Computed values

C₄H₁₆B₂N₂ (space group P1̄, #2); r2SCAN+rVV10 shifted to the HSE06 gap; static index of refraction (electronic only): 1.57; electronic dielectric constant: 2.45; n at 589 nm: 1.58; static electronic birefringence: 0.010; double refraction for 589 nm light: 0.010; Abbe number V_d: 67
C8H6ClNO3 (space group P43); HSE06; calculated energy band gap: 5.16 eV
Ca₅LaZn₆ (space group Cmmm, #65); r2SCAN; spectral width of the hyperbolic regime: 0.00 eV; average interband dielectric loss factor ε″ over the 800–2500 nm band: 30
ScNi3Si2 (space group P6/mmm); r2SCAN; Ni quadrupolar coupling constant C_Q (absolute value): 3.93 MHz; highest zero-field quadrupole resonance frequency of the Ni nuclei: 2.15 MHz; electric field gradient V_zz at Si: -4.85 ×10²¹ V/m²; electric field gradient asymmetry η at the silicon nucleus: 0.00
PtAg₅Zn₆ (space group Immm, #71); r2SCAN; incompressibility: 113 GPa
Cs₂Pb₂PaS₆ (space group C2/m, #12); r2SCAN+rVV10; n(Cs 5p) per atom summed over filled states: 6.0; E_F-referenced center of mass of the occupied Cs 5p partial DOS: -8.13 eV; n(Pb 6s) per atom summed over filled states: 1.8; E_F-referenced center of mass of the occupied Pb 6s partial DOS: -6.49 eV; n(Pb 6p) per atom summed over filled states: 1.6; n(Pa 6d) per atom summed over filled states: 2.8
Ba₈RhPd₂Ag (space group P2/m, #10); r2SCAN; Fermi-level density of states: 0.33 per eV per atom
TbTaO4 (space group P2/c); r2SCAN shifted to the HSE06 gap; refractive index at 589 nm at 15° to the c axis: 2.02; refractive index n_b at 589 nm: 2.05; index of refraction at 22° to the a-axis for a wavelength of 589 nm: 2.15
Mn₂CrNpO₈ (space group Cmm2, #35); r2SCAN+U; magnetic moment: 0.00 μB per atom
NpIClF (space group R3m, #160); r2SCAN+rVV10 shifted to the HSE06 gap; direct optical absorption onset E_onset at 1 μm⁻¹: 3.51 eV; calculated excess of the optical onset over the energy gap: 0.00 eV; direct optical absorption onset E_onset at 10 μm⁻¹: 3.54 eV; α at 589 nm (direct transitions only): 0.00 per μm; theoretical maximum power conversion efficiency of a 0.5 μm thick solar cell from direct absorption: 1.2 %
CrFeAs₂ (space group Pnnm, #58); r2SCAN; n(As 4p) per atom summed over filled states: 3.8; E_F-referenced center of mass of the occupied As 4p partial DOS: -3.80 eV
Sr3ScSn2O9 (space group P-3m1); r2SCAN; magnetic moment: 0.07 μB per atom
Ca₂Pd₅Zn₁₂ (space group R3̄m, #166); r2SCAN; ħω_p: 4.45 eV; root-mean-square Fermi velocity: 5.75 ×10⁵ m/s; bulk resistivity × electron mean free path: 15.2 ×10⁻¹⁶ Ω m²; minimum unscreened plasma frequency: 4.05 eV; largest principal plasma frequency: 5.16 eV; resistivity scaling figure of merit ρλ for the best axis: 11.8 ×10⁻¹⁶ Ω m²
AgCo(SO₄)₂ (space group P1̄, #2); r2SCAN+U; formation enthalpy: -1.29 eV atom⁻¹
Hf₃Mn₂In₃ (space group P6̄2m, #189); r2SCAN; magnetic moment at the Hf site: -0.33 Bohr magnetons; magnetic moment at the Mn site: 3.24 Bohr magnetons
C₁₀H₁₄CoN₄O₈ (space group P1̄, #2); r2SCAN+rVV10; hole effective mass at 11° from [11̄0]: 24 m0
Y₈Ge₅P (space group I4̄, #82); r2SCAN; Bader volume averaged over Y sites: 17.0 Å^3; Bader volume averaged over Ge sites: 34.4 Å^3; Bader volume averaged over P sites: 31.9 Å^3
La₂Ni₃PdGa₂ (space group P3m1, #156); r2SCAN; Im ε_inter at ħω = 0.5 eV: 62; Im ε_inter at ħω = 0.75 eV: 35; Im ε_inter at ħω = 1 eV: 23; Im ε_inter at ħω = 1.25 eV: 16; Im ε_inter at ħω = 1.5 eV: 15; Im ε_inter at ħω = 2 eV: 18
Sc₄PdZn₂Al (space group R3̄m, #166); r2SCAN (remark: metallic, and in good metals electrons carry most of the heat); Pugh's ductility index (B/G): 1.96; longitudinal acoustic velocity: 5.51 km/s; shear sound velocity: 3.04 km/s; average sound velocity: 3.39 km/s; Debye temp.: 381 K; κ_L,min: 0.92 W/m·K
LaCeH₂Br₄ (space group P6̄m2, #187); r2SCAN+rVV10; minimum cerium–hydrogen bond distance d_min: 2.35 angstrom; minimum lanthanum–hydrogen bond distance d_min: 2.35 angstrom; minimum cerium–bromine bond distance d_min: 3.04 angstrom; minimum lanthanum–bromine bond distance d_min: 3.06 angstrom
RbK₂PtO₂ (space group Pnnm, #58); r2SCAN; magnetic moment at the Pt site: 0.40 Bohr magnetons; magnetic moment at the O site: 0.21 Bohr magnetons
SrS₂ (space group Immm, #71); r2SCAN+rVV10; ΔE(VB1–VB2): 1.10 eV
Co₂PdBr₆ (space group C2/c, #15); r2SCAN+U+rVV10; calculated minimum vertical gap between the valence and conduction bands: 0.98 eV
Ag₂AuAl (space group I4/mmm, #139); r2SCAN; formation enthalpy: -0.14 eV atom⁻¹
SrRuPdSn₂ (space group P4/nmm, #129); r2SCAN; spectral width of the hyperbolic regime: 0.00 eV; average interband dielectric loss factor ε″ over the 800–2500 nm band: 31
KBa₂MnCl₈ (space group P1̄, #2); HSE06; maximum absolute site-projected moment within Mn spheres: 3.74 Bohr magnetons
YCu₆Ge₂ (space group P4/mmm, #123); r2SCAN; incompressibility: 123 GPa
Ca₄SbAsBr₂ (space group P2/m, #10); r2SCAN+rVV10; CBM effective mass: 0.46 m0
TiTaInC (space group P3̄m1, #164); r2SCAN; minimum titanium–carbon bond distance d_min: 2.12 angstrom; minimum tantalum–carbon bond distance d_min: 2.18 angstrom; minimum titanium–indium bond distance d_min: 3.00 angstrom
Ca₅Ga₂Al₃Sn (space group P6̄m2, #187); r2SCAN; unscreened intraband plasma energy: 2.44 eV; minimum principal-axis bare plasma energy ħω_p,min: 2.33 eV; lowest plasmon excitation energy: 12.54 eV; localized surface plasmon resonance quality factor −ε_1/ε_2 at 633 nm: 0.02; solar absorptance α_s (opaque): 45 %; fraction of daylight transmitted by a 10-nm-thick film: 21 %
Nd2(HPO3)3·H2O (space group P21/c); r2SCAN; mean Bader charge on neodymium atoms: 2.37 e; mean Bader charge on hydrogen atoms: -0.10 e; mean Bader charge on phosphorus atoms: 3.67 e; mean Bader charge on oxygen atoms: -1.53 e
Ba₂Ca₃Sb₄ (space group P2₁/c, #14); r2SCAN+rVV10; n(Ba 5p) per atom summed over filled states: 6.0; mean energy of the filled barium 5p states measured from the valence band edge: -13.72 eV; n(Sb 5s) per atom summed over filled states: 1.8; mean energy of the filled antimony 5s states measured from the valence band edge: -8.52 eV; n(Sb 5p) per atom summed over filled states: 4.7; mean energy of the filled antimony 5p states measured from the valence band edge: -1.70 eV